Simulation summary

formula  theory  breaking Zr-C bond distance at the TS [Å]  forming C-H bond distance at the TS [Å]  magnitude of the TS imaginary frequency with the slab atoms held fixed [cm⁻¹]  q$_{ads}$(TS), net Bader charge [e]  zero-point vibrational energy correction to the forward reaction barrier [eV]
Zr(CH$_{3}$)Cl$_{3}$* + H* ⟶ ZrCl$_{3}$* + CH$_{4}$* on the Al-terminated (110) slab of ZrAl$_{3}$ in the D0₂₃ structure  rev-vdW-DF2  2.43  1.47  1004  -1.39  0.00